Computed values

With B1WC, we obtain for Al4As4Ga3InSb4 [P1, triclinic] (remark: doubtful: it includes the strain energy of another functional's geometry) an energy of mixing from InGa3Al4As8 and InGa3Al4Sb8 in the C2 structure of 33.97 meV/atom.

Calculations on Al4As7Ga3InSb [P1, triclinic] with HSE06 yield an energy of mixing from InGa3Al4As8 and InGa3Al4Sb8 in the C2 structure of 15.86 meV/atom.